Simulation summary

Al1 N1 Ti3 (Pm-3m) by r2SCAN → enthalpy of formation -1.03 eV per atom
As4 Ca1 Th3 (Pm-3m) by r2SCAN → enthalpy of formation -1.62 eV per atom
Ga4 Ge1 Sb2 Se1 (I-42m) by r2SCAN → enthalpy of formation -0.27 eV per atom
Co1 Ga1 Mn1 (P-3m1), NM calculation by r2SCAN → enthalpy of formation 0.24 eV per atom
Mg2 Th3 Zn9 (Immm) by r2SCAN → enthalpy of formation -0.29 eV per atom
Hf1 N1 Ti1 Zn1 (Cmcm) by r2SCAN → enthalpy of formation -1.05 eV per atom
Ag1 Ge1 Lu1 (P-62m) by r2SCAN → enthalpy of formation -0.64 eV per atom
Li2AgF4 (C2/c) by r2SCAN → enthalpy of formation -2.36 eV per atom
N1 Ti1 V1 (P4/nmm) by r2SCAN → enthalpy of formation -1.35 eV per atom
As1 In1 Se1 (Pnma) by r2SCAN+rVV10 → enthalpy of formation -0.41 eV per atom
Al4 Ba1 O8 Sr1 (Imm2) by r2SCAN → enthalpy of formation -3.34 eV per atom
Ni6AlSn (P4/mmm) by r2SCAN → enthalpy of formation -0.27 eV per atom